Formula & Space group & System & measured & Theory & Remark & Result \\
\hline
GeSi4 & C2 & - & Si0.8Ge0.2 (alloy, amorphous): optical gap = 1.62 eV (film, hydrogenated (a-Si1-xGex:H), glow discharge) & GFN1-xTB (tight binding) & - & computed largest spacing between adjacent energy levels near the Fermi level 0.410 eV; computed ε(lowest unoccupied) − ε(highest occupied) 0.410 eV \\
CrZnTe2 & R-3m & - & - & PET-OMat-S (machine-learned potential) & not the ground state & G_Hill 18.94 GPa; E_VRH 50.52 GPa; C11 82.17 GPa; C12 34.53 GPa; C13 38.57 GPa; C33 69.32 GPa \\
monoclinic ordered In0.5Ga1.5O3 & Cm & - & - & r2SCAN & - & cell length a 12.58 Å; cell length b 3.132 Å; c-axis length 5.938 Å \\
GaSb & P3m1 & neutral H interstitial, 36-atom cell, Sb-rich & - & PBE & doubtful: it includes the strain energy of another functional's geometry & defect formation enthalpy ΔHf 1.24 eV \\